GW (G0W0@r2SCAN) gives monoclinic ZnCdGe2N4 (Pc) a calculated E_gap of 2.73 eV.

PBEsol gives a (100)-oriented surface of monoclinic Rh3Cu7 (C2/m) (12.9 Å slab) (remark: doubtful) a D(E) averaged from about 0.2 eV below to about 0.2 eV above EF of 1.074 states/eV per atom.

r2SCAN gives the (001) surface of Ti4W (P21/m) (13.8 Å film) an electron work function of 3.30 eV.

HSEsol+SOC gives neutral Au on the As site in rhombohedral Cs3K2AuAs2 (R-3m) (calculated in a cell of 32 atoms) (remark: doubtful) a calculated largest energy gap near the Fermi level of 0.608 eV.

MACE-MPA-0 (machine-learned potential) gives a neutral Zr monovacancy in orthorhombic Zr2TiGeO8 (C222) (48-atom supercell, elemental reference states) an E_form of 13.34 eV.

N12 predicts that a 2D sheet of monoclinic Ta2Pt3S2Se8 (C2/m) (2 ML) has an electron work function of 4.95 eV.

HSE06 predicts that a (10-10)-oriented surface of hexagonal Ca3PdAl3Ge2 (P-62m) (18.0 Å slab) has a D(E) averaged from about 0.2 eV below to about 0.2 eV above EF of 0.405 states/eV per atom.

N12 gives a neutral O monovacancy (next to 3 Sc and 1 Y) in monoclinic Y4Sc2O9 (C2/m) (30-atom supercell, elemental reference states) (remark: doubtful: it includes the strain energy of another functional's geometry) an E_form of 6.16 eV.